Calculations on SrCaIr3Rh in R3m with optB88-vdW (remark: doubtful: it includes the strain energy of another functional's geometry) yield an alloy formation enthalpy from the R-3m parent compounds Sr2Ir3Rh and Ca2Ir3Rh of 11.60 meV per atom.